[HSE06] SnGeSb4Te8, 2D slab: electron affinity = 4.1 eV
[LDA] GeSb2Se2Te2, 2D slab (remark: doubtful): electron affinity = 4.7 eV
[PBEsol] GeSe, sheet: electron affinity = 3.4 eV
[HSE06] HfPtSSe3, 2D slab (remark: doubtful): electron affinity = 4.7 eV
[PBE] Mo4Se7S, sheet (remark: doubtful): electron affinity = 3.6 eV
[PBE0@PBE] As2Se3, sheet: electron affinity = 4.1 eV
[HSE06@PBE] InGaSe2, 2D slab, -1% uniaxial strain along a shortest lattice vector (remark: doubtful): electron affinity = 4.0 eV
[PBE] TiSn3S7Se, sheet: electron affinity = 5.9 eV
[PBE] Bi2Te3, 2D slab: electron affinity = 4.5 eV
[PBEsol] HfZrSnSe6, sheet, +3% biaxial strain in its plane: electron affinity = 5.4 eV
[HSEsol] Mo2S3Se, 2D slab (remark: doubtful): electron affinity = 3.8 eV
[rSCAN] SnS2, 2D slab: electron affinity = 5.2 eV
[PBE] HfZrSe4, 2D slab, -1.5% uniaxial strain along a shortest lattice vector: electron affinity = 5.2 eV
[PBE] CaHgCl4, 2D slab: electron affinity = 5.2 eV
[PBE+SOC] InGaTe2, 2D slab (remark: doubtful): electron affinity = 3.8 eV
[HSE06@PBE] WMoSe4, sheet, +2% biaxial strain in its plane: electron affinity = 3.7 eV
[PBE] SnI2, 2D slab, on the lattice of PbI2: electron affinity = 4.1 eV
[r²SCAN] ZrSn3S8, sheet: electron affinity = 5.8 eV
[PBE] BP, 2D slab: electron affinity = 4.3 eV
[PBEsol] MgCdCl4, 2D slab: electron affinity = 3.9 eV
[r²SCAN] In2TeSe, 2D slab, +2% uniaxial strain in its plane, at right angles to a shortest lattice vector, other dimensions held (remark: doubtful): electron affinity = 4.2 eV
[LDA] Bi2S3, sheet, +1.5% uniaxial strain along a shortest lattice vector: electron affinity = 5.6 eV
[LDA] Ge2PBr, 2D slab, +2.4% biaxial strain in its plane: electron affinity = 5.0 eV
[HSE06] Al2SeS, 2D slab: electron affinity = 3.8 eV
[HSE06] MoSSe, 2D slab (remark: doubtful): electron affinity = 4.2 eV
[HSE06] SnGeSe2, 2D slab, +4% biaxial strain in its plane (remark: doubtful): electron affinity = 3.6 eV
[PBEsol] BiVBr6, 2D slab, +1% uniaxial strain along a shortest lattice vector: electron affinity = 5.4 eV
[PBE] MoSe2, 2D slab, on the lattice of MoS2: electron affinity = 3.8 eV
[LDA] SnSeS, 2D slab: electron affinity = 5.5 eV
[r²SCAN] WSeTe, 2D slab: electron affinity = 3.7 eV
[r²SCAN] LiBiCl4, 2D slab: electron affinity = 4.4 eV
[r²SCAN] SnMgO2, sheet (remark: doubtful): electron affinity = 0.9 eV